First-principles data

r2SCAN run on GeSiCS, two-dimensional crystal (remark: doubtful) finished: IP = 3.78 eV
revPBE+D3(BJ) run on La₂O₂Sb₂Se₃S, two-dimensional crystal (remark: doubtful) finished: IP = 4.72 eV
PBE0@PBE run on BiSbSeTe₂, two-dimensional crystal (remark: doubtful: the step to a band edge, which was taken from another method's bands, may not hold here) finished: IP = 5.65 eV
LDA run on HfSSe, two-dimensional crystal (remark: doubtful) finished: IP = 5.84 eV
PBEsol run on NbOBrI, sheet, +1.5% biaxial strain in its plane finished: IP = 5.49 eV
PBE run on BiSbSTe₂, two-dimensional crystal finished: IP = 5.13 eV
PBEsol run on BiSbS₃, two-dimensional crystal, under an in-plane biaxial strain of +0.8% finished: IP = 6.28 eV
HSE06@PBE run on SnSeS, two-dimensional crystal, under an in-plane biaxial strain of +1.5% finished: IP = 6.72 eV